DFT results

HSE06 predicts that Os incorporated on the Zr sublattice in monoclinic ZrO2 (space group P21/c) (charge +1, spin 3/2, about C1 symmetry, nucleus: Zr with 7 O at 2.04 to 2.35 Å, 3.38 Å from the atom with the most spin) (remark: hardly checked against measurements for such a metal; the isotropic part is numerically unsure by about 3 MHz; the isotropic part lacks core polarization) has a zirconium-91 principal hyperfine coupling (smallest in magnitude) of -4.71 MHz, an intermediate-magnitude principal value of the ⁹¹Zr hyperfine tensor of -5.27 MHz and an A(⁹¹Zr) principal value (largest in magnitude) of -6.96 MHz.